SevenNet-l3i5 (machine-learned potential) predicts that beta-KBiS2 (remark: without LO-TO splitting) has an ω_max(Γ) of 232 cm-1.
PET-OMAD-S (machine-learned potential) predicts that GaAl2 (space group P-3m1) (+1.5% uniaxial strain along [0001]) (remark: without LO-TO splitting) has an ω_max(Γ) of 263 cm-1.